Computed values

unsupported 6-cation-layer Hf₀.₅Zr₀.₅O₂ (101) slab cleaved from the tetragonal P42/nmc phase, Miller indices w.r.t. a = 3.6, b = 3.6, c = 5.2 Å, alternating Hf/Zr planes, clean, 1 V_O and 2 Lu_Hf per 45 Å², dopants in the outermost cation plane by LDA on r²SCAN+rVV10 geometries (remark: not checked against measurements; the doped film is only metastable) → solution energy of Lu taking up bixbyite Lu₂O₃ and giving off monoclinic HfO₂ -0.474 eV per Lu, E_vac offset change vs. undoped film (dopant-side face − far face) -0.33 eV
unsupported 6-cation-layer ZrO₂ (101) slab cleaved from the tetragonal P42/nmc phase, Lu in the cation layer nearest the surface, 2 Lu-for-Zr substitution and 1 missing O per 45 Å² cell, nothing adsorbed, axes of the 3.6 × 3.6 × 5.2 Å cell by r²SCAN+rVV10 (remark: not checked against measurements) → solution energy of Lu taking up bixbyite Lu₂O₃ and giving off monoclinic ZrO₂ -0.365 eV per Lu, E_vac offset change vs. undoped film (dopant-side face − far face) -0.30 eV